| crystal | space group | functional | result |
|---|---|---|---|
| RuTeSe(010) surface | Pbca | DFT (r2SCAN) | surface energy σ 0.9 J m-2 |
| La<sub>7</sub>C<sub>36</sub>O<sub>6</sub> | P-31m | r²SCAN+rVV10 | bulk elastic modulus 135 GPa |
| Mo<sub>3</sub>NiPt<sub>2</sub> | Cmmm | DFT (r2SCAN) | highest magnetic moment on any atom 0.40 μB; magnetization 0.07 T; absolute spin polarisation at the Fermi level 4 %; magnetic energy difference ΔE = E<sub>other</sub> − E<sub>FM</sub> (lowest-energy other order) 8 meV per magnetic atom |
| CsRh6Al4As2 | P4/mmm | DFT (r2SCAN) | average volume per atom 17 Å^3/atom |